Simulation summary

beta-Si3N4 (0001) surface bearing 6.0 NH2 and 6.0 NH per nm², etch step (*N)2(*NH)SiF + HF(g) + NH3(g) → (*N)(*NH)SiF2 + *NH + NH3(g) (HF breaking the Si-N back bond (to *N), with NH3 as the proton's relay), surface unit cell of 1.50 nm²; r²SCAN+rVV10 (remark: not checked against measurements; a better way to the gas may need less); reaction energy of the product desorption step 0.22 eV